- LaGaSi (space group #109): r²SCAN+rVV10 formation energy from the elements -0.83 eV per atom
- Na2HfP2 (space group #164): r²SCAN incompressibility 43 GPa